Within Boltzmann equation in r2SCAN, with Cd's mass set to 200.6, CdGaSbTe [R3m] (temperature: 300, grain: 20, mass of: Cd, mass: 200.6) is found to have a mean phonon thermal conductivity κph for 20 nm grains at 300 K from the Boltzmann transport equation with r2SCAN force constants and an altered mass for one atomic species of 1.74 W/(m·K).
Within Boltzmann equation in r2SCAN, with Pt's mass set to 54.9, Pt2Y2O7 [Fd-3m] (temperature: 300, grain: 20, mass of: Pt, mass: 54.9) is found to have a mean phonon thermal conductivity κph for 20 nm grains at 300 K from the Boltzmann transport equation with r2SCAN force constants and an altered mass for one atomic species of 4.08 W/(m·K).
Within Boltzmann equation in r2SCAN, with Zn's mass set to 24.3, Mg2ZnO3 [P-3m1] (temperature: 300, grain: 20, mass of: Zn, mass: 24.3) is found to have a mean phonon thermal conductivity κph for 20 nm grains at 300 K from the Boltzmann transport equation with r2SCAN force constants and an altered mass for one atomic species of 11.31 W/(m·K).
Ca3Ge2O7 [Cmc21] (temperature: 300, grain: 20, mass of: Ge, mass: 118.7) was studied in Boltzmann equation in r2SCAN, with Ge's mass set to 118.7, where its mean phonon thermal conductivity κph for 20 nm grains at 300 K from the Boltzmann transport equation with r2SCAN force constants and an altered mass for one atomic species equals 2.63 W/(m·K).
Rh2O3 [R-3c] (temperature: 300, grain: 20, mass of: O, mass: 40.0) was studied in Boltzmann equation in r2SCAN, with O's mass set to 40, where its mean phonon thermal conductivity κph for 20 nm grains at 300 K from the Boltzmann transport equation with r2SCAN force constants and an altered mass for one atomic species equals 11.37 W/(m·K).
Al2Si2O7 [P21/c] (temperature: 300, grain: 20, mass of: Al, mass: 69.7) was studied in Boltzmann equation in r2SCAN, with Al's mass set to 69.7, where its mean phonon thermal conductivity κph for 20 nm grains at 300 K from the Boltzmann transport equation with r2SCAN force constants and an altered mass for one atomic species equals 4.28 W/(m·K).
Within Boltzmann equation in r2SCAN, with S's mass set to 16, HfCa6S8 [Fm-3m] (temperature: 300, grain: 20, mass of: S, mass: 16.0) is found to have a mean phonon thermal conductivity κph for 20 nm grains at 300 K from the Boltzmann transport equation with r2SCAN force constants and an altered mass for one atomic species of 2.09 W/(m·K).
GaZn2AgSe4 [Cm] (temperature: 300, grain: 20, mass of: Zn, mass: 112.4) was studied in Boltzmann equation in r2SCAN+rVV10, with Zn's mass set to 112.4, where its mean phonon thermal conductivity κph for 20 nm grains at 300 K from the Boltzmann transport equation with r2SCAN force constants and an altered mass for one atomic species equals 0.74 W/(m·K).
Within Boltzmann equation in r2SCAN, with Sc's mass set to 69.7, ScAl3N4 [Amm2] (temperature: 300, grain: 20, mass of: Sc, mass: 69.7) is found to have a mean phonon thermal conductivity κph for 20 nm grains at 300 K from the Boltzmann transport equation with r2SCAN force constants and an altered mass for one atomic species of 17.15 W/(m·K).